DFT results

At the HSE06 level, Ir7Ag (space group Fm-3m) shows a formation energy per atom of 0.26 eV/atom.
At the HSE06 level, InGeTe3 (space group P21/m) (remark: doubtful: it includes the strain energy of another functional's geometry) shows a formation energy per atom of -0.14 eV/atom.
According to MACE-MPA-0 (machine-learned potential), tetragonal Hf1 Pd12 Ti1 V2 (space group #139) has a formation energy per atom of -0.49 eV/atom.
At the PET-OMAD-S (machine-learned potential) level, Zr7PtSi8 (space group Cm) shows a formation energy per atom of -0.89 eV/atom.
At the PET-OMat-S (machine-learned potential) level, orthorhombic Mn1 Ni5 Pd1 (space group #44) shows a formation energy per atom of -0.02 eV/atom.
At the PBEsol level, monoclinic Hg1 Pb1 S4 Sn2 (space group #10) shows a formation energy per atom of -0.37 eV/atom.
At the r2SCAN level, monoclinic Cu3 Pt1 Ru1 Ta1 (space group #9) shows a formation energy per atom of -0.09 eV/atom.
According to LDA, rhombohedral F3 Hg1 Na1 (space group #161) (remark: doubtful: it relaxed to a cell whose proportions differ from the given one's by over 8%) has a formation energy per atom of -2.44 eV/atom.
At the MACE-MPA-0 (machine-learned potential) level, trigonal Al2 As1 B1 N2 (space group #156) shows a formation energy per atom of -0.63 eV/atom.
According to PBEsol, monoclinic Al1 Co3 Ge2 Hf2 W1 (space group #6) has a formation energy per atom of -0.41 eV/atom.
At the rVV10 level, monoclinic Mo1 Te6 V2 (space group #12) shows a formation energy per atom of -0.21 eV/atom.
At the r2SCAN-L level, Fe2Ni7 (space group P-62m) (remark: doubtful: it includes the strain energy of another functional's geometry) shows a formation energy per atom of 0.00 eV/atom.
According to BEEF-vdW, trigonal Co1 Ge4 (space group #152) has a formation energy per atom of 0.02 eV/atom.
According to r2SCAN, orthorhombic Cd1 Cu2 Ge1 Se2 Te2 (space group #42) has a formation energy per atom of -0.31 eV/atom.
According to HSE06, monoclinic Sb1 Ta5 (space group #10) (remark: doubtful: it includes the strain energy of another functional's geometry) has a formation energy per atom of -0.13 eV/atom.
According to LDA, tetragonal Cu3 Hf1 Ti1 (space group #99) (remark: doubtful: it includes the strain energy of another functional's geometry) has a formation energy per atom of -0.12 eV/atom.